First-principles data

wurtzite Al0.75Sc0.25N with Zn on 8.33% of the cation sites and Zr on 8.33% of the cation sites (stress-free, one quasi-random Al28Sc12Zr4Zn4N48 cell, single domain) was studied in r2SCAN (remark: the same calculation in r2SCAN+rVV10 missed its lab check), where its piezoelectric charge coefficient (d33) equals 21.9 pm/V, its piezoelectric charge coefficient (d31) equals -8.0 pm/V, its piezoelectric charge coefficient (d15) equals -2.9 pm/V and its effective piezoelectric coefficient d33,f of a clamped film along c equals 11.91 pm/V. tBuCOOH adsorbed on hydroxylated monoclinic HfO2(-111), with 2.3 terminal OH and 2.3 bridging OH per nm² (coverage 0.76 per nm², reacted: split into C5H9O2 (on Hf) and H (on O), 1 O-H bond opened) was studied in HSE06-D3//r²SCAN+rVV10 (remark: not checked against measurements; other products may be lower), where its adsorption energy with surface reaction, referenced to the gas-phase molecule (exothermic negative) equals -2.64 eV. CH₃CHCH adsorbate on Ru/Si-terminated RuSi(110) in the CsCl structure was studied in RPBE//rev-vdW-DF2 (remark: the same calculation in rev-vdW-DF2 missed its lab check), where its formation energy w.r.t. CH₄(g) + H₂(g) equals 3.53 eV. Within RPBE//rev-vdW-DF2, CH₃C(C)CHC adsorbed on Ru(0001) with an O precoverage of 11.8 nm⁻² (slab cell with a surface area of 1.02 nm²) (remark: the same calculation in rev-vdW-DF2 missed its lab check on clean surfaces) is found to have a formation energy w.r.t. CH₄(g) + H₂(g) of 7.54 eV and a shift in adsorption energy vs. the clean surface (positive if weaker) of 2.06 eV.